DFT results

We ran transition-state theory on optB88-vdW//r²SCAN+rVV10 on the reaction MoCl5 → MoCl4* + Cl* at a full inhibitor layer of butylsilane (bound by SiH3(nBu) + H* → SiC4H11* + H2; 2.7 per nm²) on amorphous Al2O3 with 7.2 OH/nm² (in-plane cell area 1.11 nm², pressure of the gas 10 Pa) (remark: not checked against measurements; an unconfirmed saddle; one patch of a glass that a learned potential made; the slab has a lower form; with estimated vibrations) and found that its log10 of the rate constant of the reaction from the adsorbed state in s⁻¹ (400 °C) is 4.8.
When the reaction N-[C2H6ClSi]* + MoCl5 → N-MoCl4* + [C2H6ClSi]Cl at a full inhibitor layer of dichlorodimethylsilane (bound by SiMe2Cl2 + H* → SiC2H6Cl* + HCl; 2.6 per nm²) on amorphous Si3N4 with 4.3 NH2 and 4.3 NH per nm² (1.16 nm² cell, gas at 10 Pa) is calculated with transition-state theory on rev-vdW-DF2//r²SCAN+rVV10 (remark: not checked against measurements; from a constrained structure, not a true saddle; its edge-sharing tetrahedra may be unusually reactive; its electronic state is in doubt; one patch of a glass that a learned potential made; the slab has a lower form; with estimated vibrations), the log10 of the rate constant of the reaction from the adsorbed state in s⁻¹ (400 °C) is -15.9.
When the reaction EtI → C2H4I* + H* (by C-H scission; EtI = iodoethane) on bare Cu(111) (0.88 nm² cell, gas at 10 Pa) is calculated with transition-state theory on optB88-vdW//r²SCAN+rVV10 (remark: r2SCAN+rVV10 missed its lab check on sticking probabilities; a lower path may exist; with estimated vibrations), the log10 of the rate constant of the reaction from the adsorbed state in s⁻¹ (250 °C) is -1.0.
We ran transition-state theory on rev-vdW-DF2//r²SCAN+rVV10 on the reaction [C2H6N]* + HfCp(OMe)3 → OMe* + [C2H6N]Hf(C5H5)(OMe)2 (HfCp(OMe)3 = (cyclopentadienyl)trimethoxohafnium) at a full inhibitor layer of bis(dimethylamino)dimethylsilane (bound by SiMe2(NMe2)2 → SiC4H12N* + C2H6N*; 1.3 per nm²) on clean W(110) surface (in-plane cell area 1.48 nm², pressure of the gas 10 Pa) (remark: not checked against measurements; a structure isn't fully relaxed; from a constrained structure, not a true saddle; with estimated vibrations) and found that its log10 of the rate constant of the reaction from the adsorbed state in s⁻¹ (250 °C) is -8.7.
When the reaction Ru(tmm)(CO)3 → Ru(tmm)(CO)2* + CO (Ru(tmm)(CO)3 = tricarbonyl(trimethylenemethane)ruthenium) on amorphous TiO2 with 4.1 OH per nm² (1.46 nm² cell, gas at 10 Pa) is calculated with transition-state theory on optB88-vdW//r²SCAN+rVV10 (remark: r2SCAN+rVV10 missed its lab check on sticking probabilities; a lower path may exist; one patch of a glass that a learned potential made; with estimated vibrations), the log10 of the rate constant of the reaction from the adsorbed state in s⁻¹ (250 °C) is -3.7.
We ran transition-state theory on optB88-vdW//r²SCAN+rVV10 on the reaction [C4H9O3P]H* + MoCl5 → [C4H9O3P]MoCl4* + HCl at a full inhibitor layer of butylphosphonic acid (bound by BuPO3H2 → PC4H10O3* + ½ H2; 5.6 per nm²) on bare TiN(100) surface (in-plane cell area 1.78 nm², pressure of the gas 10 Pa) (remark: not checked against measurements; from a constrained structure, not a true saddle; the adsorbed precursor is ionized, so this holds only at about one per cell; with estimated vibrations) and found that its log10 of the rate constant of the reaction from the adsorbed state in s⁻¹ (400 °C) is -36.7.
We ran transition-state theory on ωB97M-V//r²SCAN+rVV10 on the reaction [C6H4N3]* + Hf(NMe2)4 → NMe2* + [C6H4N3]Hf(NMe2)3 (Hf(NMe2)4 = tetrakis(dimethylamido)hafnium) at a full inhibitor layer of benzotriazole (bound by benzotriazole + OH* → C6H4N3* + H2O; 2.1 per nm²) on amorphous SiO2 with 4.1 OH/nm² (in-plane cell area 1.45 nm², pressure of the gas 10 Pa) (remark: not checked against measurements; an unconfirmed saddle; one patch of a glass that a learned potential made; the slab has a lower form; with estimated vibrations) and found that its log10 of the rate constant of the reaction from the adsorbed state in s⁻¹ (250 °C) is 4.9.
We ran transition-state theory on HSE06-D3(BJ)//r²SCAN+rVV10 on the reaction Hf(NMe2)4 → HfC8H24N4(H2)* (in which the surface's O-H bond parts, with what it took from the surface in brackets; Hf(NMe2)4 = tetrakis(dimethylamido)hafnium) at a full inhibitor layer of acetic acid (bound by AcOH + OH* → C2H3O2* + H2O; 3.4 per nm²), less one molecule per cell, on amorphous WO3 with 4.1 OH per nm² (a model of tungsten's native oxide) (1.46 nm² cell, gas at 10 Pa) (remark: not checked against measurements; one patch of a glass that a learned potential made; with estimated vibrations) and found that its log10 of the rate constant of the reaction from the adsorbed state in s⁻¹ (250 °C) is 4.7.
When the reaction [C4H9S]* + Hf(NMe2)4 → NMe2* + [C4H9S]Hf(NMe2)3 (Hf(NMe2)4 = tetrakis(dimethylamido)hafnium) at a full inhibitor layer of butanethiol (bound by BuSH → C4H9S* + H*; 5.1 per nm²) on bare C54 TiSi2(001) surface (in-plane cell area 1.57 nm², pressure of the gas 10 Pa) is calculated with transition-state theory on rev-vdW-DF2//r²SCAN+rVV10 (remark: not checked against measurements; from a constrained structure, not a true saddle; the slab has a lower form; with estimated vibrations), the log10 of the rate constant of the reaction from the adsorbed state in s⁻¹ (250 °C) is -37.0.
We ran transition-state theory on HSE06-D3(BJ)//r²SCAN+rVV10 on the reaction O-[C4H12NSi]* + Hf(MeCp)2Me2 → O-Hf(MeCp)2Me* + [C4H12NSi]Me (Hf(MeCp)2Me2 = dimethylbis(methylcyclopentadienyl)hafnium) at a full inhibitor layer of bis(dimethylamino)dimethylsilane (bound by SiMe2(NMe2)2 + H* → SiC4H12N* + C2H7N; 1.7 per nm²), less one molecule per cell, on amorphous HfO2 with 6.7 OH/nm² (in-plane cell area 1.19 nm², pressure of the gas 10 Pa) (remark: not checked against measurements; an unconfirmed saddle; one patch of a glass that a learned potential made; other bonds change too; with estimated vibrations) and found that its log10 of the rate constant of the reaction from the adsorbed state in s⁻¹ (250 °C) is -18.6.
We ran transition-state theory on optB88-vdW//r²SCAN+rVV10 on the reaction GaMe3 → C3H8Ga* + H* (by C-H scission; GaMe3 = trimethylgallium) at a full inhibitor layer of aniline (bound by aniline → C6H6N* + ½ H2; 2.6 per nm²) on clean Mo(110) surface (in-plane cell area 1.54 nm², pressure of the gas 10 Pa) (remark: not checked against measurements; the inhibitors move aside, over an unknown barrier; with estimated vibrations) and found that its log10 of the rate constant of the reaction from the adsorbed state in s⁻¹ (250 °C) is -5.6.
When the reaction Hf(OtBu)4 → Hf(OtBu)3* + OtBu* (Hf(OtBu)4 = tetrakis(tert-butoxo)hafnium) on hydroxylated monoclinic ZrO2(-111), with 4.5 bridging OH per nm² (1.33 nm² cell, gas at 10 Pa) is calculated with transition-state theory on rev-vdW-DF2//r²SCAN+rVV10 (remark: this method missed its lab check on sticking probabilities; a lower path may exist; crowded by its periodic images; includes a rearrangement of the surface; the saddle may be that of another motion; with estimated vibrations), the log10 of the rate constant of the reaction from the adsorbed state in s⁻¹ (250 °C) is 3.8.
We ran transition-state theory on optB88-vdW//r²SCAN+rVV10 on the reaction Hf(NMe2)4 → Hf(NMe2)3* + NMe2* (Hf(NMe2)4 = tetrakis(dimethylamido)hafnium) on bare NiAl(110) surface (in-plane cell area 0.92 nm², pressure of the gas 10 Pa) (remark: r2SCAN+rVV10 missed its lab check on sticking probabilities; crowded by its periodic images; the saddle may be that of another motion) and found that its log10 of the rate constant of the reaction from the adsorbed state in s⁻¹ (250 °C) is 5.6.
We ran transition-state theory on HSE06-D3(BJ)//r²SCAN+rVV10 on the reaction [C5H7O2]* + Ru(EtCp)2 → EtCp* + [C5H7O2]Ru(EtCp)* (Ru(EtCp)2 = bis(ethylcyclopentadienyl)ruthenium) at a full inhibitor layer of acetylacetone (enol) (bound by Hacac + OH* → C5H7O2* + H2O; 2.8 per nm²) on Cu2O(100) with a bridging OH density of 5.6 nm⁻², as a model of the native oxide on Cu (in-plane cell area 1.43 nm², pressure of the gas 10 Pa) (remark: not checked against measurements; from a constrained structure, not a true saddle; the constraint may raise the top; with estimated vibrations) and found that its log10 of the rate constant of the reaction from the adsorbed state in s⁻¹ (250 °C) is -22.8.
We ran transition-state theory on optB88-vdW//r²SCAN+rVV10 on the reaction [C8H10N]* + HfCp(NMe2)3 → NMe2* + [C8H10N]Hf(C5H5)(NMe2)2* (HfCp(NMe2)3 = (cyclopentadienyl)tris(dimethylamido)hafnium) at a full inhibitor layer of N,N-dimethylaniline (bound by PhNMe2 → C8H10N* + ½ H2; 1.9 per nm²) on bare Ru(0001) (1.57 nm² cell, gas at 10 Pa) (remark: not checked against measurements; from a constrained structure, not a true saddle; with estimated vibrations) and found that its log10 of the rate constant of the reaction from the adsorbed state in s⁻¹ (250 °C) is -41.8.
When the reaction AcOH → C2H4O2* (in which the surface's Si-Si bond parts; AcOH = acetic acid) on H-passivated Si(100)-2×1 with each dimer atom bonded to one H (in-plane cell area 1.18 nm², pressure of the gas 10 Pa) is calculated with transition-state theory on ωB97M-V//r²SCAN+rVV10 (remark: r2SCAN+rVV10 missed its lab check on sticking probabilities; with estimated vibrations), the log10 of the rate constant of the reaction from the adsorbed state in s⁻¹ (250 °C) is -4.1.
When the reaction SiMe3(NMe2) → C5H14NSi* + H* (by C-H scission; SiMe3(NMe2) = (dimethylamino)trimethylsilane) on disordered RuO2 on Ru(0001) with an OH density of 3.8 nm⁻² (ruthenium native-oxide model) (in-plane cell area 1.57 nm², pressure of the gas 10 Pa) is calculated with transition-state theory on rev-vdW-DF2//r²SCAN+rVV10 (remark: this method missed its lab check on sticking probabilities; includes a change of the surface's moments; includes a rearrangement of the surface; its electronic state is in doubt; one patch of a glass that a learned potential made; with estimated vibrations), the log10 of the rate constant of the reaction from the adsorbed state in s⁻¹ (250 °C) is 3.9.
We ran transition-state theory on HSE06-D3(BJ)//r²SCAN+rVV10 on the reaction Hf(NMe2)4 → HfC8H24N4(H2)* (in which the surface's O-H bond parts, with what it took from the surface in brackets; Hf(NMe2)4 = tetrakis(dimethylamido)hafnium) at a full inhibitor layer of bis(dimethylamino)dimethylsilane (bound by SiMe2(NMe2)2 + H* → SiC4H12N* + C2H7N; 3.1 per nm²), less one molecule per cell, on amorphous Ta2O5 with 4.7 OH/nm² (in-plane cell area 1.27 nm², pressure of the gas 10 Pa) (remark: not checked against measurements; a lower path may exist; from a constrained structure, not a true saddle; one patch of a glass that a learned potential made; the slab has a lower form; with estimated vibrations) and found that its log10 of the rate constant of the reaction from the adsorbed state in s⁻¹ (250 °C) is -0.4.